Simulation summary

- Sc2TiInN in P4/mmm: PBEsol (remark: doubtful: the cell and its end members may not have kept one structure) formation energy referenced to the Pm-3m phases of Ti3InN and Sc3InN 26.32 meV per atom